Formula	System	Theory	Remark	Result
oxygen vacancy in amorphous In–Ga–O (In:Ga = 2:1)	-	r2SCAN meta-GGA	a learned potential made the glass; not checked against measurements	standard deviation over sites of the lowest single-hop vacancy migration barrier, charge +2 0.34 eV
Mn on W's site beside an adatom of H in free-standing monolayer 2H-WS2	-	HSE06 hybrid DFT	such values missed their lab check	charge-state transition level (2-/-) referenced to the VBM 2.77 eV; charge-state transition level (2-/-) under the CBM -0.41 eV; vacuum-aligned ε(-1/-2) -3.34 eV
product complex of the gas-phase ligand exchange Ru(acac)2(CO)2 + SiH2Cl2 → Ru(acac)Cl(CO)2 + SiH2ClOC(CH3)(CHC(CH3)(O))	singlet; acac: acetylacetonate	PBE0-D3(BJ)//ωB97X-D3(BJ)	not checked against measurements	enthalpy at 298 K with respect to the infinitely separated reactants -35.7 kJ mol⁻¹
Mg substituting for one Si atom at a depth of 1.4 Å in Si-terminated RhSi(011) (MnP structure)	indices refer to a cell with b < a < c	RPBE on rescaled rev-vdW-DF2 geometries	the same calculation in rev-vdW-DF2 missed its lab check on pure metals	substitution energy of Mg for Si relative to bulk Mg and bulk Si 1.65 eV; impurity segregation energy, E(this site) − E(same site type 4.2 Å deep) 0.14 eV